DFT results

Task: estimate the band alignment (HSE06, as a correction to r²SCAN) result for the (111) surface of La2MgIrO6 (P21/c) (remark: about 1.4 eV less on a face of like energy).
Answer: HSE06 barrier min(Φe, Φh) for injection from GaAs at the most stable surface -0.07 eV

Q: What does DFT-r2SCAN give for VP2O7 (C2/c)?
A: The bulk modulus K is 33 GPa.

Task: estimate the DFT-r2SCAN result for Lu2Ni2I (P63/mmc).
Answer: bulk modulus K 58 GPa

Q: What does DFT-r2SCAN give for RaAg2SnS4 (I222)?
A: The ρ is 5.41 g cm⁻³, the formation energy with respect to competing phases is -48 meV per atom and the cohesive energy Ec is 3.68 eV per atom.

Q: What does r²SCAN+rVV10 give for Li3GaGeSe5 (Cc)?
A: The magnetic moment per atom is 0.0 μB/atom.

Q: What does DFT-r2SCAN give for the (11-23) facet of SrLa7GaAl7O24 (R3)?
A: The surface energy σ is 1.6 J/m^2.

Q: What does DFT-r2SCAN give for the (10-11) facet of Ni3PtGa3Al (R3) (NSP calculation)?
A: The surface energy σ is 1.5 J/m^2.

Task: estimate the DFT-r2SCAN result for LiSr5Ag5Mn(AsO4)6 (P1).
Answer: ΔHf -1.8 eV per atom